According to harmonic transition-state theory on rev-vdW-DF2, the decomposition of surface-bound C2H2 to surface-bound CHC and hydrogen adatom on Ru(10-15) (remark: this method missed its lab check on barriers) has a log10 k_f(200 °C) in s⁻¹ of 12.5, a log10 k_f(300 °C) in s⁻¹ of 12.6, a log10 k_f(400 °C) in s⁻¹ of 12.7, a log10 of the reverse rate constant in s⁻¹ at 300 °C, per site at unit coverages of 7.1 and a log10 of the reactive sticking coefficient at 300 °C of 0.0. At the harmonic transition-state theory on r2SCAN+rVV10//rev-vdW-DF2 level, the decomposition of surface-bound AlH2Cl to surface-bound AlHCl and hydrogen adatom on Mo(110) (remark: the same calculation in rev-vdW-DF2 missed its lab check on barriers) shows a log10 k_f(200 °C) in s⁻¹ of 12.7, a log10 k_f(300 °C) in s⁻¹ of 12.7, a log10 k_f(400 °C) in s⁻¹ of 12.7, a log10 of the reverse rate constant in s⁻¹ at 300 °C, per site at unit coverages of 9.8 and a log10 of the reactive sticking coefficient at 300 °C of 0.0. According to harmonic transition-state theory on rev-vdW-DF2, the decomposition of surface-bound CH2CH2CHC to surface-bound CHCH2CHC and hydrogen adatom on Rh(211) (remark: this method missed its lab check on barriers) has a log10 k_f(200 °C) in s⁻¹ of 9.3, a log10 k_f(300 °C) in s⁻¹ of 10.0, a log10 k_f(400 °C) in s⁻¹ of 10.4 and a log10 of the reverse rate constant in s⁻¹ at 300 °C, per site at unit coverages of 7.5.